Calculated properties

Calculations on H12Li4N6Zn in No. 20 with r2SCAN yield an electronic permittivity of 2.70, an ionic permittivity of 2.30, a refractive index of 1.64, a birefringence of 0.065, a reflectance below the gap of 0.059 and an electronic polarisability of 16.2 Å³ per formula unit.

With r2SCAN+U and HSE06, we obtain for C2O6V in No. 14 an electronic permittivity of 3.93, an ionic permittivity of 10.7, a refractive index of 1.98, a birefringence of 0.390, a reflectance below the gap of 0.109 and an electronic polarisability of 11.6 Å³ per formula unit.

With HSE06, we obtain for MoO2-type O2Tc an electronic permittivity of 8.82, a refractive index of 2.97, a birefringence of 0.300, a reflectance below the gap of 0.246 and an electronic polarisability of 5.58 Å³ per formula unit.

Calculations on KO8S2V in No. 12 with HSE06 yield an electronic permittivity of 2.59, a refractive index of 1.61, a birefringence of 0.103, a reflectance below the gap of 0.055 and an electronic polarisability of 13.7 Å³ per formula unit.

With HSE06, we obtain for Be3Mn4O12SeSi3 in No. 218 an electronic permittivity of 3.05, a refractive index of 1.75, a birefringence of 0.000, a reflectance below the gap of 0.074 and an electronic polarisability of 28.2 Å³ per formula unit.

With HSE06, we obtain for Ba2F6Zn in No. 64 an electronic permittivity of 2.43, a refractive index of 1.56, a birefringence of 0.001, a reflectance below the gap of 0.048 and an electronic polarisability of 10.4 Å³ per formula unit.

With r2SCAN and HSE06, we obtain for LaMnOSb in No. 129 an electronic permittivity of 8.58, an ionic permittivity of 11.7, a refractive index of 2.93, a birefringence of 0.347, a reflectance below the gap of 0.241 and an electronic polarisability of 14.8 Å³ per formula unit.

With HSE06, we obtain for Zn3In2O6 in R3m an electronic permittivity of 3.94, a refractive index of 1.99, a birefringence of 0.019, a reflectance below the gap of 0.109 and an electronic polarisability of 16.5 Å³ per formula unit.

With HSE06, we obtain for LaInO3 in P63/mmc an electronic permittivity of 3.91, a refractive index of 1.98, a birefringence of 0.018, a reflectance below the gap of 0.108 and an electronic polarisability of 9.23 Å³ per formula unit.

With r2SCAN, we obtain for TaSb3O8 in Pc an electronic permittivity of 5.02, an ionic permittivity of 30.7, a refractive index of 2.24, a birefringence of 0.127, a reflectance below the gap of 0.147 and an electronic polarisability of 21.9 Å³ per formula unit.

Calculations on La2Mo2O7 in No. 58 with r2SCAN+U and HSE06 yield an electronic permittivity of 5.99, an ionic permittivity of 25.3, a refractive index of 2.45, a birefringence of 0.360, a reflectance below the gap of 0.176 and an electronic polarisability of 22.0 Å³ per formula unit.

Calculations on CaNiP2O7 in P-1 with r2SCAN+U and HSE06 yield an electronic permittivity of 2.86, an ionic permittivity of 5.10, a refractive index of 1.69, a birefringence of 0.025, a reflectance below the gap of 0.066 and an electronic polarisability of 11.4 Å³ per formula unit.

With HSE06, we obtain for AgMg2GaS4 in I-42m an electronic permittivity of 4.58, a refractive index of 2.14, a birefringence of 0.052, a reflectance below the gap of 0.132 and an electronic polarisability of 23.0 Å³ per formula unit.

Calculations on AsCdGaS in No. 160 with r2SCAN yield an electronic permittivity of 8.44, an ionic permittivity of 3.12, a refractive index of 2.91, a birefringence of 0.160, a reflectance below the gap of 0.238 and an electronic polarisability of 16.3 Å³ per formula unit.

Calculations on La2Ni2O5 in No. 15 with HSE06 yield an electronic permittivity of 4.98, a refractive index of 2.23, a birefringence of 0.065, a reflectance below the gap of 0.145 and an electronic polarisability of 15.6 Å³ per formula unit.

With r2SCAN, we obtain for MgS4Ta2 in No. 44 an electronic permittivity of 11.2, an ionic permittivity of 2.88, a refractive index of 3.34, a birefringence of 1.068, a reflectance below the gap of 0.291 and an electronic polarisability of 23.7 Å³ per formula unit.

Calculations on Br2H12Sr7 in No. 174 with HSE06 yield an electronic permittivity of 3.75, a refractive index of 1.94, a birefringence of 0.018, a reflectance below the gap of 0.102 and an electronic polarisability of 40.0 Å³ per formula unit.

With HSE06, we obtain for EuTaO4 in C2/c an electronic permittivity of 4.23, a refractive index of 2.06, a birefringence of 0.100, a reflectance below the gap of 0.120 and an electronic polarisability of 9.45 Å³ per formula unit.

Calculations on HO9Sr2V3 in No. 11 with HSE06 yield an electronic permittivity of 3.64, a refractive index of 1.91, a birefringence of 0.080, a reflectance below the gap of 0.097 and an electronic polarisability of 21.2 Å³ per formula unit.

With HSE06, we obtain for Bi6O20SrV4 in No. 2 an electronic permittivity of 4.69, a refractive index of 2.17, a birefringence of 0.102, a reflectance below the gap of 0.136 and an electronic polarisability of 60.9 Å³ per formula unit.

With r2SCAN+U and HSE06, we obtain for Fe3O10P2 in No. 14 an electronic permittivity of 4.66, an ionic permittivity of 8.12, a refractive index of 2.16, a birefringence of 0.206, a reflectance below the gap of 0.135 and an electronic polarisability of 22.6 Å³ per formula unit.

As measured, As2O3 (P21/c) has a refractive index of 1.92 (claudetite) and a size of the birefringence of 0.14 (claudetite, greatest minus least index). With r2SCAN and r2SCAN+rVV10, we obtain for claudetite (As2O3) in No. 14 an electronic permittivity of 3.82, an ionic permittivity of 3.48, a refractive index of 1.95, a birefringence of 0.122, a reflectance below the gap of 0.104 and an electronic polarisability of 8.85 Å³ per formula unit.

Calculations on GaO9P3 in No. 9 with r2SCAN yield an electronic permittivity of 2.62, an ionic permittivity of 3.32, a refractive index of 1.62, a birefringence of 0.016, a reflectance below the gap of 0.056 and an electronic polarisability of 13.0 Å³ per formula unit.

When K4O7P2 (phase not stated) is measured, the refractive index is 1.502 (at 589 nm, along c). With r2SCAN, we obtain for K4O7P2 in No. 194 (remark: has imaginary modes) an electronic permittivity of 2.21, a refractive index of 1.49, a birefringence of 0.015, a reflectance below the gap of 0.038, an electronic polarisability of 15.5 Å³ per formula unit and a highest polar longitudinal frequency of 1179 cm-1.